{"compound": "N on Si's site with added H near the interface of SiO2 on Si0.75Ge0.25(001) strained to Si", "system": "in the Si0.75Ge0.25, 2.4 Å away from interface 1", "method": "hybrid DFT (HSE06)", "remark": "one site in one model; this method missed its lab check", "one third of the trace of the 29Si hyperfine tensor A, atom with the most spin, charge state +1 [MHz]": -131.9}
{"compound": "Si vacancy near the relaxed Si0.25Ge0.75(001)/SiO2 interface", "system": "1.0 Å into the Si0.25Ge0.75 from interface 1, at a site bonded to 1 Ge + 1 O + 2 Si", "method": "hybrid DFT (HSE06)", "remark": "one site in one model; this method missed its lab check", "one third of the trace of the 29Si hyperfine tensor A, atom with the most spin, charge state -1 [MHz]": -276.1}
{"compound": "an N dangling bond (backed by two Ga and one Al) with Se in place of the N near the interface of Si3N4 on the polar faces of Al0.25Ga0.75N", "system": "1.1 Å into the Al0.25Ga0.75N from interface 2, the N face, (000-1), of Al0.25Ga0.75N against Si3N4", "method": "hybrid DFT (HSE06)", "remark": "one site in one model; this method missed its lab check", "one third of the trace of the 29Si hyperfine tensor A, atom with the most spin, charge state -1 [MHz]": -854.0}